DFT results

crystal & case & theory & remark & result \\
\hline
reaction Hf(CH3O)(MeCp)2(CH3)(NH3)* → Hf(CH3O)(MeCp)2(NH3)* + CH3* on Hf/N-terminated HfN(100) & - & harmonic transition-state theory on RPBE//rev-vdW-DF2 & - & 200 °C forward rate constant, log10(k/s⁻¹) -0.9; 300 °C forward rate constant, log10(k/s⁻¹) 1.5; 400 °C forward rate constant, log10(k/s⁻¹) 3.2; log₁₀(k_−1/s⁻¹), reverse step, per site with θ = 1 for each reacting adsorbate, T = 300 °C -1.5 \\
reaction Mo(CH2CHCH2)Cp(CO)2* + H* → Mo(CH2CHCH2)(CO)2* + CpH* on Mo(321) & - & harmonic transition-state theory on optB88-vdW//rev-vdW-DF2 & the same calculation in rev-vdW-DF2 missed its lab check on barriers; an adsorbate's ring lies on the surface, and has nearly left its metal; the barrier may be far too high, as the path may not begin at the reactant's lowest pose; only an estimate, as no saddle converged & log₁₀(k_1/s⁻¹), forward step, per site with θ = 1 for each adsorbed reactant, T = 200 °C 0.0; log₁₀(k_1/s⁻¹), forward step, per site with θ = 1 for each adsorbed reactant, T = 300 °C 2.3; log₁₀(k_1/s⁻¹), forward step, per site with θ = 1 for each adsorbed reactant, T = 400 °C 4.0 \\
reaction ZrF* + H* → Zr* + HF* on Al-terminated D023-ZrAl3(110) & - & harmonic transition-state theory on rev-vdW-DF2 & this method missed its lab check on barriers; the saddle is only one stage's, and another may be higher; DFT didn't follow the whole path & log₁₀(k_1/s⁻¹), forward step, per site with θ = 1 for each adsorbed reactant, T = 200 °C -15.4; log₁₀(k_1/s⁻¹), forward step, per site with θ = 1 for each adsorbed reactant, T = 300 °C -10.4; log₁₀(k_1/s⁻¹), forward step, per site with θ = 1 for each adsorbed reactant, T = 400 °C -6.9; log₁₀(k_−1/s⁻¹), reverse step, per site with θ = 1 for each reacting adsorbate, T = 300 °C 12.5 \\
elementary step Co(NO)* + * → Co* + NO* on CoSi2(110) (Co/Si termination) & - & harmonic transition-state theory on optB88-vdW//rev-vdW-DF2 & the same calculation in rev-vdW-DF2 missed its lab check on barriers & 200 °C forward rate constant, log10(k/s⁻¹) 8.2; 300 °C forward rate constant, log10(k/s⁻¹) 9.2; 400 °C forward rate constant, log10(k/s⁻¹) 9.9; log₁₀(k_−1/s⁻¹), reverse step, per site with θ = 1 for each reacting adsorbate, T = 300 °C 4.9 \\
reaction ScCp3* → Sc(cyclo[CCHCHCHCH])Cp2* + H* on Al/Sc-terminated Al3Sc(111) precovered with 3.4 C2H5 per nm² & periodic surface cell of 2.03 square nanometres & harmonic transition-state theory on rev-vdW-DF2 & this method missed its lab check on clean surfaces' barriers; the layer rearranges into a higher form than its reference, and a lower one may exist; the surface itself rearranges; may be too fast, as any rise to the separated fragments isn't counted & 200 °C forward rate constant, log10(k/s⁻¹) 4.4; 300 °C forward rate constant, log10(k/s⁻¹) 5.9; 400 °C forward rate constant, log10(k/s⁻¹) 7.0 \\
the reaction SiH2Br2* → SiH2Br* + Br* on Si-terminated ZrSi2(021) (axes c < a < b) & - & harmonic transition-state theory on rev-vdW-DF2 & this method missed its lab check on barriers; the saddle is mainly another motion than the bond's breaking & 200 °C forward rate constant, log10(k/s⁻¹) 10.5; 300 °C forward rate constant, log10(k/s⁻¹) 10.8; 400 °C forward rate constant, log10(k/s⁻¹) 11.1; log₁₀(k_−1/s⁻¹), reverse step, per site with θ = 1 for each reacting adsorbate, T = 300 °C -3.7; log₁₀ of the surface reaction probability per collision from the gas phase at 300 °C -1.5 \\
elementary step HI_ad → H_ad + I_ad on the Ir(111) surface in the presence of 2.9 coadsorbed CH2CHCH2 per nm² & periodic surface cell of 1.03 square nanometres & harmonic transition-state theory on RPBE//rev-vdW-DF2 & an adsorbed state may be short-lived; no saddle, as the path falls straight to the products & 200 °C forward rate constant, log10(k/s⁻¹) 10.4; 300 °C forward rate constant, log10(k/s⁻¹) 10.8; 400 °C forward rate constant, log10(k/s⁻¹) 11.2 \\
fragmentation of surface-bound RuH2(PF3)4 into surface-bound RuH2(PF3)3 and PF3 on aluminum-terminated RuAl(100) with 14.9 predeposited aluminum atoms per square nanometer & periodic surface cell of 1.61 square nanometres & harmonic transition-state theory on r²SCAN+rVV10//rev-vdW-DF2 & the same calculation in rev-vdW-DF2 missed its lab check on clean surfaces' barriers; the layer is metastable; may be too fast, as any rise to the separated fragments isn't counted & 200 °C forward rate constant, log10(k/s⁻¹) 6.7; 300 °C forward rate constant, log10(k/s⁻¹) 7.9; 400 °C forward rate constant, log10(k/s⁻¹) 8.8; log₁₀ of the surface reaction probability per collision from the gas phase at 300 °C -4.5 \\
reaction Si3H8* → SiH3SiH2* + SiH3* on Ni-terminated δ-Ni2Si(100) (axes b < a < c) precovered with 2.9 CH2CHCH2 per nm² & periodic surface cell of 1.05 square nanometres & harmonic transition-state theory on rev-vdW-DF2 & this method missed its lab check on clean surfaces' barriers; the layer rearranges into a higher form than its reference, and a lower one may exist; an adsorbate has partly split; it may split as it lands & 200 °C forward rate constant, log10(k/s⁻¹) 6.2; 300 °C forward rate constant, log10(k/s⁻¹) 7.4; 400 °C forward rate constant, log10(k/s⁻¹) 8.3 \\
reaction Cu(acac)* + H* → Cu* + Hacac* on Al/Cu-terminated θ-CuAl2(101) & Hacac: acetylacetone (enol), acac: acetylacetonate & harmonic transition-state theory on rev-vdW-DF2 & this method missed its lab check on barriers; the surface itself rearranges; a lower path, on which other bonds change too, may exist; an earlier saddle may be higher & log₁₀(k_1/s⁻¹), forward step, per site with θ = 1 for each adsorbed reactant, T = 200 °C -4.3; log₁₀(k_1/s⁻¹), forward step, per site with θ = 1 for each adsorbed reactant, T = 300 °C -1.3; log₁₀(k_1/s⁻¹), forward step, per site with θ = 1 for each adsorbed reactant, T = 400 °C 0.8; log₁₀(k_−1/s⁻¹), reverse step, per site with θ = 1 for each reacting adsorbate, T = 300 °C 6.9 \\
the reaction Co(CO)3(NO)* → Co(CO)3* + NO* on Co/Si-terminated CoSi(100) precovered with 5.1 CH3 per nm² & 1.17 nm² cell & harmonic transition-state theory on r²SCAN+rVV10//rev-vdW-DF2 & the same calculation in rev-vdW-DF2 missed its lab check on clean surfaces' barriers; the surface itself rearranges; the layer rearranges into a higher form than its reference, and a lower one may exist; an adsorbed state may be short-lived; the barrier may be too high, as the path starts above the reactants' lowest state; the saddle has no imaginary mode on a rigid slab; the slab's lower magnetic state isn't used; may be too fast, as any rise to the separated fragments isn't counted; further bonds break past the saddle & 200 °C forward rate constant, log10(k/s⁻¹) 4.6; 300 °C forward rate constant, log10(k/s⁻¹) 6.0; 400 °C forward rate constant, log10(k/s⁻¹) 6.9 \\
CH3NH* → CH3* + NH* on Pt(111) & - & harmonic transition-state theory on r²SCAN+rVV10//rev-vdW-DF2 & the same calculation in rev-vdW-DF2 missed its lab check on barriers & 200 °C forward rate constant, log10(k/s⁻¹) -4.8; 300 °C forward rate constant, log10(k/s⁻¹) -1.6; 400 °C forward rate constant, log10(k/s⁻¹) 0.7; log₁₀(k_−1/s⁻¹), reverse step, per site with θ = 1 for each reacting adsorbate, T = 300 °C -6.5 \\
reaction AlH2(N(CH3)3)* → AlH2* + N(CH3)3* on Al/Cu-terminated η2-CuAl(001) (axes b < c < a) & - & harmonic transition-state theory on rev-vdW-DF2 & this method missed its lab check on barriers & 200 °C forward rate constant, log10(k/s⁻¹) 5.8; 300 °C forward rate constant, log10(k/s⁻¹) 7.2; 400 °C forward rate constant, log10(k/s⁻¹) 8.2; log₁₀(k_−1/s⁻¹), reverse step, per site with θ = 1 for each reacting adsorbate, T = 300 °C 6.8 \\
the reaction CH3CH2I* → CH3CHI* + H* on Ru(0001) precovered with 11.8 F per nm² & 1.02 nm² cell & harmonic transition-state theory on rev-vdW-DF2 & this method missed its lab check on clean surfaces' barriers; the barrier may be far too high, as the path may not begin at the reactant's lowest pose & 200 °C forward rate constant, log10(k/s⁻¹) -5.7; 300 °C forward rate constant, log10(k/s⁻¹) -2.6; 400 °C forward rate constant, log10(k/s⁻¹) -0.4; log₁₀(k_−1/s⁻¹), reverse step, per site with θ = 1 for each reacting adsorbate, T = 300 °C 10.6; log10 of the reactive sticking probability at 300 °C, assuming no blocking by the layer -8.0 \\
surface reaction SiH2I2(a) → SiHI2(a) + H(a) on the Si termination of TaSi2(10-12) in the presence of 11.8 preadsorbed Si atoms per nm² & periodic surface cell of 1.53 square nanometres & harmonic transition-state theory on r²SCAN+rVV10//rev-vdW-DF2 & the same calculation in rev-vdW-DF2 missed its lab check on clean surfaces' barriers & 200 °C forward rate constant, log10(k/s⁻¹) 8.5; 300 °C forward rate constant, log10(k/s⁻¹) 9.1; 400 °C forward rate constant, log10(k/s⁻¹) 9.6; log₁₀(k_−1/s⁻¹), reverse step, per site with θ = 1 for each reacting adsorbate, T = 300 °C -2.1; log₁₀ of the surface reaction probability per collision from the gas phase at 300 °C -2.1 \\
the reaction Ti(N(CH3)2)4* + H* → Ti(N(CH3)2)3* + HN(CH3)2* on Si-terminated C54-TiSi2(111) precovered with 13.2 H per nm² & 1.82 nm² cell & harmonic transition-state theory on r²SCAN+rVV10//rev-vdW-DF2 & the same calculation in rev-vdW-DF2 missed its lab check on clean surfaces' barriers; the surface itself rearranges; the layer rearranges into a lower form than its reference; the layer has a lower arrangement that the search missed; the search may have missed a lower arrangement of the layer; may include a further rebuilding of the surface; may be too fast, as any rise to the separated fragments isn't counted & log₁₀(k_1/s⁻¹), forward step, per site with θ = 1 for each adsorbed reactant, T = 200 °C -7.0; log₁₀(k_1/s⁻¹), forward step, per site with θ = 1 for each adsorbed reactant, T = 300 °C -3.6; log₁₀(k_1/s⁻¹), forward step, per site with θ = 1 for each adsorbed reactant, T = 400 °C -1.1 \\